First-principles data

Compound & Space group & System & Functional & Remark & Result \\
\hline
V$_2$WFe & Fm$\bar{3}$m, #225 & - & r2SCAN+rVV10 & doubtful & mean carrier speed at the Fermi energy 2.851 10⁵ m/s \\
Y$_2$AuIr & Fm$\bar{3}$m, #225 & - & HSE06 & - & electronic DOS in a window of about ±0.2 eV centered on the Fermi energy 0.408 states/eV per atom; mean carrier speed at the Fermi energy 8.696 10⁵ m/s \\
In2ScAl5N8 & Cm & - & r2SCAN & - & calculated energy band gap 2.5 eV \\
ZrNbTa$_2$Ge$_2$ & P4mm, #99 & - & r2SCAN & - & mean atomic volume 18 Å3/atom \\
LaPtAlO$_6$ & P312, #149 & -3% equibiaxial strain in (10$\bar{1}$0) & PBEsol & - & electronic DOS in a window of about ±0.2 eV centered on the Fermi energy 0.845 states/eV per atom; energy relative to the unstrained structure 15.19 meV atom⁻¹; mean in-plane normal stress in the tension-positive convention -6.170 GPa \\
GdY$_2$Ag$_3$In$_3$ & Amm2, #38 & +1% equibiaxial strain in (001) & PBEsol & - & calculated energy band gap 0.0 eV \\
Ba$_2$Pd$_4$As$_3$Sb & P$\bar{4}$m2, #115 & - & WC & - & electronic DOS in a window of about ±0.2 eV centered on the Fermi energy 0.574 states/eV per atom \\
BaCuAg$_2$In & I4mm, #107 & - & r2SCAN & - & electronic DOS in a window of about ±0.2 eV centered on the Fermi energy 0.446 states/eV per atom \\
Ta$_2$MnPt$_9$ & P4/mmm, #123 & constrained to the Zr$_2$MnPt$_9$ lattice & rSCAN & - & net spin moment 0.4 Bohr magnetons per atom \\
ordered Pd$_2$Ge$_{0.5}$Si$_{0.5}$ & P4/mmm, #123 & - & PBEsol & - & mean atomic volume 16 Å3/atom \\
FeIr$_2$Al$_4$ & P4$_2$/mmc, #131 & - & SCAN & - & electronic DOS in a window of about ±0.4 eV centered on the Fermi energy 0.265 states/eV per atom \\
Co2PtNi3 & P3m1 & - & EAM (force field) & - & B$_0$ 178 GPa \\